Calculated properties

PBEsol run on a single Y adatom on Ru(10-10) (remark: the same calculation in r2SCAN+rVV10 missed its lab check on barriers) finished: lowest hopping diffusion barrier = 0.112 eV, ΔE_hop, second easiest direction = 1.167 eV
rev-vdW-DF2 run on isolated Rh adatom on the fully condensed, siloxane-capped α-quartz SiO₂(0001) surface (remark: the same calculation in r2SCAN+rVV10 missed its lab check on barriers; the adatom is metastable, as it's lower once it enters or rearranges the surface; it may sink or react before it hops; functionals disagree on its spin) finished: lowest hopping diffusion barrier = 0.098 eV, ΔE_hop, second easiest direction = 0.100 eV
PBEsol run on C_1 on clean InAs(110) (remark: the same calculation in r2SCAN+rVV10 missed its lab check on barriers; the adatom is metastable, as it's lower once it enters or rearranges the surface; it may sink or react before it hops; assumes that the spin changes freely along the path) finished: lowest hopping diffusion barrier = 0.947 eV, ΔE_hop, second easiest direction = 1.822 eV
PBEsol run on isolated Ta atom on a single WSe₂ layer (remark: the same calculation in r2SCAN+rVV10 missed its lab check on barriers; a closer site of lower spin may have been missed; the adatom is metastable, as it's lower once it enters or rearranges the surface; it may sink or react before it hops) finished: lowest hopping diffusion barrier = 0.749 eV
r2SCAN+rVV10 run on a single Rh adatom on Mo(211) (remark: this method missed its lab check on barriers; the program warned about an electronic state; the slab's magnetism may be an artefact) finished: lowest hopping diffusion barrier = 0.469 eV, ΔE_hop, second easiest direction = 1.612 eV, adatom–surface atom exchange barrier, Eex = 1.529 eV
r2SCAN+rVV10 run on a single Co adatom on two layers of pseudomorphic Ni on Cu(100) (remark: not checked against measurements; the added element's arrangement is assumed) finished: lowest hopping diffusion barrier = 0.773 eV, adatom–surface atom exchange barrier, Eex = 0.963 eV
rev-vdW-DF2 run on a single Ni adatom on monolayer 1T-PtS2 (remark: the same calculation in r2SCAN+rVV10 missed its lab check on barriers) finished: lowest hopping diffusion barrier = 0.296 eV